Positive charge carriers (holes) in V2Nb2BaO11 [R-3m] was studied in r2SCAN + spin-orbit coupling, where its thermopower at 900 K for a doping level of 1e+18 cm⁻³ equals 806 μV K⁻¹, its thermopower at 900 K for a doping level of 1e+19 cm⁻³ equals 608 μV K⁻¹, its thermopower at 900 K for a doping level of 1e+20 cm⁻³ equals 411 μV K⁻¹ and its thermopower at 900 K for a doping level of 1e+21 cm⁻³ equals 224 μV K⁻¹. Within r2SCAN + spin-orbit coupling, positive charge carriers (holes) in LaLiO2 [P21/c] is found to have a thermopower at 900 K for a doping level of 1e+18 cm⁻³ of 799 μV K⁻¹, a thermopower at 900 K for a doping level of 1e+19 cm⁻³ of 601 μV K⁻¹, a thermopower at 900 K for a doping level of 1e+20 cm⁻³ of 403 μV K⁻¹ and a thermopower at 900 K for a doping level of 1e+21 cm⁻³ of 212 μV K⁻¹.